First-principles data

alpha-Fe(111) surface, t$_{film}$ = 7.2 Å; AM05; magnetization M 2.4 μB per atom
LaY [R-3m]; LDA (VWN); calculated band gap 0.0 eV [experiment: LaY (phase not stated): band gap = 0 eV (a metal, no gap)]